With PBEsol, we obtain for a neutral Mn-on-Ga antisite in Hf2Mn3Ga (R-3m) (24-atom cell) an average displacement of first-nearest-neighbor atoms away from the defect site of -0.031 Å and a greatest distance moved by any host atom of 0.033 Å. With r2SCAN, we obtain for a neutral Cd vacancy (V_Cd) (site 2 of 4) in Cd4S3Se (P3m1) (supercell size: 32 atoms) an average displacement of first-nearest-neighbor atoms away from the defect site of -0.168 Å and a greatest distance moved by any host atom of 0.172 Å. Calculations on a neutral P vacancy (V_P) (5-fold site) in CuPt7Ca2P3 (I-4m2) (supercell size: 26 atoms) with r2SCAN (remark: doubtful: the cell's symmetry or starting geometry may have kept it from a lower structure) yield an average displacement of first-nearest-neighbor atoms away from the defect site of -0.278 Å and a greatest distance moved by any host atom of 0.877 Å. Calculations on a neutral Rh vacancy (V_Rh) in PtRhScY (P4mm) (supercell size: 32 atoms) with r2SCAN yield an average displacement of first-nearest-neighbor atoms away from the defect site of -0.003 Å and a greatest distance moved by any host atom of 0.042 Å. Calculations on a neutral Si vacancy (V_Si) (site 2 of 2) in GeSiO4 (Pmmm) (supercell size: 48 atoms) with r2SCAN yield an average displacement of first-nearest-neighbor atoms away from the defect site of 0.152 Å and a greatest distance moved by any host atom of 0.187 Å. Calculations on a neutral Fe vacancy in CaFe2Al3 (Cmcm) (24-atom cell) with r2SCAN yield an average displacement of first-nearest-neighbor atoms away from the defect site of 0.001 Å and a greatest distance moved by any host atom of 0.126 Å. Calculations on a neutral O vacancy (V_O) (site 3 of 4) in TiHf2SiO8 (Cmm2) (supercell size: 24 atoms) with r2SCAN (remark: doubtful: the result may have an error that comes from the set-up or the analysis) yield an average displacement of first-nearest-neighbor atoms away from the defect site of 0.226 Å. Calculations on a neutral Au vacancy (V_Au) (5-fold site) in Sn4Au3Ba2Ge (P-4m2) (supercell size: 30 atoms) with r2SCAN yield an average displacement of first-nearest-neighbor atoms away from the defect site of -0.094 Å and a greatest distance moved by any host atom of 0.136 Å. With r2SCAN, we obtain for a neutral Au antisite on the Ir site (Au_Ir) in Al5AuIrLa (Imm2) (supercell size: 32 atoms) an average displacement of first-nearest-neighbor atoms away from the defect site of 0.073 Å and a greatest distance moved by any host atom of 0.114 Å. Calculations on a neutral Ta antisite on the Fe site (Ta_Fe) in Fe4TaHf (F-43m) (supercell size: 24 atoms) with r2SCAN yield an average displacement of first-nearest-neighbor atoms away from the defect site of 0.059 Å and a greatest distance moved by any host atom of 0.062 Å. Calculations on a neutral In vacancy (V_In) (next to 4 Se) in In5CuS4Se4 (P-42m) (supercell size: 28 atoms) with r2SCAN yield an average displacement of first-nearest-neighbor atoms away from the defect site of -0.520 Å and a greatest distance moved by any host atom of 0.638 Å. With r2SCAN, we obtain for a neutral Fe antisite on the La site (Fe_La) in FeLa2NaO6 (R-3) (supercell size: 30 atoms) an average displacement of first-nearest-neighbor atoms away from the defect site of -0.116 Å and a greatest distance moved by any host atom of 0.538 Å. Calculations on a neutral P antisite on the Al site (P_Al) (site 5 of 6) in Al6P3AsSb2 (Pm) (supercell size: 24 atoms) with r2SCAN yield an average displacement of first-nearest-neighbor atoms away from the defect site of 0.039 Å and a greatest distance moved by any host atom of 0.109 Å. With r2SCAN+D3(BJ), we obtain for a neutral Ti antisite on the Sn site (Ti_Sn) (site 2 of 3) in Sn3TiS2Se6 (P3m1) (supercell size: 36 atoms) an average displacement of first-nearest-neighbor atoms away from the defect site of -0.098 Å and a greatest distance moved by any host atom of 0.145 Å. Calculations on a neutral Ru antisite on the Au site (Ru_Au) in Au2RuY3 (P4/mmm) (supercell size: 24 atoms) with r2SCAN yield an average displacement of first-nearest-neighbor atoms away from the defect site of -0.035 Å and a greatest distance moved by any host atom of 0.065 Å. Calculations on a neutral Ir antisite on the Co site (Ir_Co) in Co4IrNb (F-43m) (supercell size: 24 atoms) with r2SCAN yield an average displacement of first-nearest-neighbor atoms away from the defect site of 0.067 Å and a greatest distance moved by any host atom of 0.087 Å. Calculations on a neutral Te vacancy (V_Te) in B2 BaTe (supercell size: 32 atoms) with r2SCAN yield an average displacement of first-nearest-neighbor atoms away from the defect site of 0.176 Å and a greatest distance moved by any host atom of 0.259 Å. Calculations on a neutral Te vacancy (V_Te) in AuPd2Te6 (P-31m) (supercell size: 27 atoms) with r2SCAN yield an average displacement of first-nearest-neighbor atoms away from the defect site of 0.031 Å and a greatest distance moved by any host atom of 0.858 Å. With r2SCAN+D3(BJ), we obtain for a neutral Po-on-Br antisite in ScPoBr (Pmmn) (24-atom cell) an average displacement of first-nearest-neighbor atoms away from the defect site of -0.037 Å and a greatest distance moved by any host atom of 0.051 Å. With r2SCAN, we obtain for a neutral Zn vacancy (V_Zn) (site 3 of 3) in ZnMgSe2 (Cm) (supercell size: 24 atoms) an average displacement of first-nearest-neighbor atoms away from the defect site of 0.007 Å and a greatest distance moved by any host atom of 0.203 Å. Calculations on a neutral Pt antisite on the Ir site (Pt_Ir) in In3PtIr2Mg3 (P-62m) (supercell size: 27 atoms) with r2SCAN yield an average displacement of first-nearest-neighbor atoms away from the defect site of 0.018 Å and a greatest distance moved by any host atom of 0.047 Å. Calculations on a neutral S vacancy (V_S) (site 1 of 3) in CrLa3BeS7 (P6_3) (supercell size: 24 atoms) with r2SCAN (remark: not the ground state) yield an average displacement of first-nearest-neighbor atoms away from the defect site of 0.520 Å and a greatest distance moved by any host atom of 0.520 Å. Calculations on a neutral Pd vacancy (V_Pd) in CuPdPt2Sc4 (R-3m) (supercell size: 32 atoms) with r2SCAN yield an average displacement of first-nearest-neighbor atoms away from the defect site of -0.045 Å and a greatest distance moved by any host atom of 0.046 Å. With r2SCAN, we obtain for a neutral Ta-on-Pd antisite in Ta2Nb5Pd (I4/mmm) (32-atom cell) an average displacement of first-nearest-neighbor atoms away from the defect site of -0.003 Å and a greatest distance moved by any host atom of 0.016 Å. With r2SCAN, we obtain for a neutral P vacancy (site 2 of 4) in InAl4P4As (Imm2) (30-atom cell) an average displacement of first-nearest-neighbor atoms away from the defect site of -0.188 Å and a greatest distance moved by any host atom of 0.277 Å. Calculations on a neutral N vacancy (next to 4 In and 2 Y) in Y3ScIn4N8 (Cm) (32-atom cell) with r2SCAN yield an average displacement of first-nearest-neighbor atoms away from the defect site of 0.010 Å and a greatest distance moved by any host atom of 0.110 Å. Calculations on a neutral Ti vacancy (V_Ti) in NiTiSi4 (C2/m) (supercell size: 36 atoms) with r2SCAN yield an average displacement of first-nearest-neighbor atoms away from the defect site of -0.055 Å and a greatest distance moved by any host atom of 0.096 Å. With r2SCAN+D3(BJ), we obtain for a neutral In vacancy (V_In) in Ga3InTe2Se2 (R3m) (supercell size: 32 atoms) an average displacement of first-nearest-neighbor atoms away from the defect site of -0.082 Å and a greatest distance moved by any host atom of 0.638 Å. Calculations on a neutral Si vacancy (V_Si) (next to 4 Si, 2 Ti and 2 Zr) in Cu2TiZrSi4 (P4mm) (supercell size: 32 atoms) with r2SCAN yield an average displacement of first-nearest-neighbor atoms away from the defect site of 0.027 Å and a greatest distance moved by any host atom of 0.070 Å. With r2SCAN, we obtain for a neutral Ir vacancy (V_Ir) (site 4 of 4) in Ir9CrNb2 (P4/mmm) (supercell size: 48 atoms) an average displacement of first-nearest-neighbor atoms away from the defect site of -0.023 Å and a greatest distance moved by any host atom of 0.075 Å. Calculations on a neutral Co antisite on the Mo site (Co_Mo) in AlCo5MoTa (Amm2) (supercell size: 32 atoms) with r2SCAN (remark: doubtful) yield an average displacement of first-nearest-neighbor atoms away from the defect site of -0.037 Å and a greatest distance moved by any host atom of 0.104 Å. Calculations on a neutral Ir vacancy (V_Ir) (site 2 of 2) in Ir3Mn (I4/mmm) (supercell size: 32 atoms) with r2SCAN yield an average displacement of first-nearest-neighbor atoms away from the defect site of -0.030 Å and a greatest distance moved by any host atom of 0.088 Å.